We ran r²SCAN+rVV10 on K2Ag2GeSe4 (space group Fddd) and found that its mean Bader basin volume (K) is 22.2 Å³, its mean Bader basin volume (Ag) is 24.1 Å³, its mean Bader basin volume (Ge) is 15.6 Å³ and its mean Bader basin volume (Se) is 34.1 Å³.

When MgPd12Au3 (space group P4/mmm) is calculated with DFT (r2SCAN), the mean Bader basin volume (Mg) is 5.3 Å³, the mean Bader basin volume (Pd) is 15.9 Å³ and the mean Bader basin volume (Au) is 17.2 Å³.

When indium bismuthide (space group Fm3̄m, #225) is calculated with r²SCAN+rVV10, the mean Bader basin volume (In) is 25.3 Å³ and the mean Bader basin volume (Bi) is 34.8 Å³.

We ran r²SCAN+U on the strontium lanthanum copper oxide Sr₃LaCu₄O₈ (space group Pmc2₁, #26) and found that its mean Bader basin volume (Sr) is 16.4 Å³, its mean Bader basin volume (La) is 17.9 Å³, its mean Bader basin volume (Cu) is 12.8 Å³ and its mean Bader basin volume (O) is 13.0 Å³.

We ran r²SCAN+rVV10 on Y₁₀B₂Br₁₅ (space group P1̄, #2) and found that its mean Bader basin volume (Y) is 16.2 Å³, its mean Bader basin volume (B) is 25.7 Å³ and its mean Bader basin volume (Br) is 35.8 Å³.

We ran DFT (r2SCAN) on intermetallic ScPdGa₃ (space group Pm3̄m, #221) and found that its mean Bader basin volume (Sc) is 11.4 Å³, its mean Bader basin volume (Pd) is 19.0 Å³ and its mean Bader basin volume (Ga) is 17.5 Å³.

When the mercury zinc indium iodide HgZn₂In₂I₆ (space group P1̄, #2) is calculated with r²SCAN+rVV10, the mean Bader basin volume (Hg) is 38.1 Å³, the mean Bader basin volume (Zn) is 15.0 Å³, the mean Bader basin volume (In) is 30.8 Å³ and the mean Bader basin volume (I) is 45.9 Å³.

When KLu(SeO₄)₂ (space group R3̄, #148) is calculated with DFT (r2SCAN), the mean Bader basin volume (K) is 20.8 Å³, the mean Bader basin volume (Lu) is 12.0 Å³, the mean Bader basin volume (Se) is 8.3 Å³ and the mean Bader basin volume (O) is 16.9 Å³.

When MgNi₃(P₂O₇)₂ (space group P2₁/c, #14) is calculated with r²SCAN+U, the mean Bader basin volume (Mg) is 5.7 Å³, the mean Bader basin volume (Ni) is 8.9 Å³, the mean Bader basin volume (P) is 2.8 Å³ and the mean Bader basin volume (O) is 13.3 Å³.

When intermetallic Cu₄Au₃Ga₄ (space group P1, #1) is calculated with DFT (r2SCAN), the mean Bader basin volume (Cu) is 12.5 Å³, the mean Bader basin volume (Au) is 19.9 Å³ and the mean Bader basin volume (Ga) is 13.7 Å³.

When the calcium gold fluoride CaAu₂F₈ (space group P4/mcc, #124) is calculated with DFT (r2SCAN), the mean Bader basin volume (Ca) is 11.3 Å³, the mean Bader basin volume (Au) is 17.8 Å³ and the mean Bader basin volume (F) is 14.8 Å³.

We ran r²SCAN+rVV10 on Ag₂HgGeTe₄ (space group I4̄, #82) and found that its mean Bader basin volume (Ag) is 25.4 Å³, its mean Bader basin volume (Hg) is 29.3 Å³, its mean Bader basin volume (Ge) is 21.1 Å³ and its mean Bader basin volume (Te) is 38.1 Å³.

We ran DFT (r2SCAN) on intermetallic RhPb₂ (space group I4/mcm, #140) and found that its mean Bader basin volume (Rh) is 18.8 Å³ and its mean Bader basin volume (Pb) is 23.8 Å³.

When Ni5PtZn6 (space group Cmmm) is calculated with DFT (r2SCAN), the mean Bader basin volume (Ni) is 12.1 Å³, the mean Bader basin volume (Pt) is 18.3 Å³ and the mean Bader basin volume (Zn) is 11.0 Å³.

We ran DFT (r2SCAN) on intermetallic YCo₆Sn₆ (space group Immm, #71) and found that its mean Bader basin volume (Y) is 15.1 Å³, its mean Bader basin volume (Co) is 13.5 Å³ and its mean Bader basin volume (Sn) is 20.3 Å³.

When intermetallic InGa₁₂Al₆ (space group R3̄m, #166) is calculated with DFT (r2SCAN), the mean Bader basin volume (In) is 25.2 Å³, the mean Bader basin volume (Ga) is 20.8 Å³ and the mean Bader basin volume (Al) is 12.9 Å³.

We ran DFT (r2SCAN) on the potassium lithium protactinium oxide KLi₃Pa₄O₁₂ (space group Im3̄, #204) and found that its mean Bader basin volume (K) is 16.2 Å³, its mean Bader basin volume (Li) is 3.7 Å³, its mean Bader basin volume (Pa) is 15.7 Å³ and its mean Bader basin volume (O) is 15.5 Å³.

We ran DFT (r2SCAN) on the hafnium titanium rhodium antimonide HfTiRh₂Sb₂ (space group Pm, #6) and found that its mean Bader basin volume (Hf) is 14.5 Å³, its mean Bader basin volume (Ti) is 11.3 Å³, its mean Bader basin volume (Rh) is 21.6 Å³ and its mean Bader basin volume (Sb) is 24.7 Å³.

We ran DFT (r2SCAN) on Na3Ag2IrO6 (space group C2/m) and found that its mean Bader basin volume (Na) is 8.0 Å³, its mean Bader basin volume (Ag) is 17.1 Å³, its mean Bader basin volume (Ir) is 10.7 Å³ and its mean Bader basin volume (O) is 13.4 Å³.

We ran DFT (r2SCAN) on the vanadium nickel arsenide VNi₇As₂ (space group I4/mmm, #139) and found that its mean Bader basin volume (V) is 9.3 Å³, its mean Bader basin volume (Ni) is 11.8 Å³ and its mean Bader basin volume (As) is 15.6 Å³.

We ran DFT (r2SCAN) on the magnesium gold germanide MgAu₂Ge (space group P2₁/m, #11) and found that its mean Bader basin volume (Mg) is 6.1 Å³, its mean Bader basin volume (Au) is 25.0 Å³ and its mean Bader basin volume (Ge) is 17.1 Å³.

When the sodium calcium platinum oxide NaCa₃PtO₆ (space group R3̄c, #167) is calculated with DFT (r2SCAN), the mean Bader basin volume (Na) is 7.5 Å³, the mean Bader basin volume (Ca) is 11.7 Å³, the mean Bader basin volume (Pt) is 11.3 Å³ and the mean Bader basin volume (O) is 13.8 Å³.

We ran DFT (r2SCAN) on intermetallic Hf₃Pd₁₂Ga (space group P4/mmm, #123) and found that its mean Bader basin volume (Hf) is 12.3 Å³, its mean Bader basin volume (Pd) is 16.6 Å³ and its mean Bader basin volume (Ga) is 12.5 Å³.

We ran r²SCAN+rVV10 on lead hexaselenohypodiphosphate (space group P2₁/c, #14) and found that its mean Bader basin volume (Pb) is 24.9 Å³, its mean Bader basin volume (P) is 14.7 Å³ and its mean Bader basin volume (Se) is 30.2 Å³.